Computed values

| formula | case | method | remark | result |
|---|---|---|---|---|
| N on O's site near the interface of amorphous Al2O3 on amorphous InGaZnO4 | 6.6 Å into the amorphous InGaZnO4 from interface 2, at a site bonded to 2 Ga + 1 In + 1 Zn | DFT (r2SCAN) | one site in one model; includes a wider rearrangement of the stack; not converged with the cell's size; an unsure charge correction; the same calculation in HSE06 missed its lab check | U_eff = E(q+1) + E(q−1) − 2E(q) at q = +4 0.63 eV |
| V_O near the interface of amorphous Al₂O₃ deposited on monolayer MoS₂ | 2.1 Å into the amorphous Al2O3 from interface 1, at a site bonded to 3 Al | TASK | one site in one model; a nearby site is lower; a lower state of another sort isn't counted; includes a wider rearrangement of the stack; not converged with the cell's size; an unsure charge correction; a lower structure may be missing; the same calculation in HSE06 missed its lab check | U_eff = E(q+1) + E(q−1) − 2E(q) at q = +1 -0.75 eV |
| vacant Si site near the interface of SiO₂ on 4H-SiC(11̄00) | 3.7 Å into the 4H-SiC from interface 1, at a site bonded to 4 C | hybrid DFT (HSE06) | one site in one model; the defect moves or rebonds away from this site; this method missed its lab check | U_eff = E(q+1) + E(q−1) − 2E(q) at q = +1 0.78 eV; U_eff = E(q+1) + E(q−1) − 2E(q) at q = 0 0.10 eV; U_eff = E(q+1) + E(q−1) − 2E(q) at q = -1 0.20 eV |
| interstitial-type O defect near the interface of an orthorhombic Hf₀.₅Zr₀.₅O₂(100) layer on non-crystalline Al₂O₃ | 4.4 Å into the amorphous Al2O3 from interface 1, bonded to 3 Al at charge 0, bonded to 3 Al at charge -2 | TASK | one site in one model; the defect moves or rebonds away from this site; not converged with the cell's size; a charge may be bound only by the small cell; its depth differs with its charge; the same calculation in HSE06 missed its lab check | U_eff = E(q+1) + E(q−1) − 2E(q) at q = -1 -0.57 eV |